{"compound": "IrMgAgF6", "space_group": "P-31c, trigonal", "method": "r2SCAN", "n-type DOS effective mass [m_e]": 0.60, "N_C (300 K) [cm⁻³]": 1.2e+19, "spacing of the two lowest CBs [eV]": 0.42, "hole effective mass m_h* [m_e]": 6.8, "valence band DOS mass [m_e]": 11, "valence band effective density of states N_v at room temperature [cm⁻³]": 9.1e+20}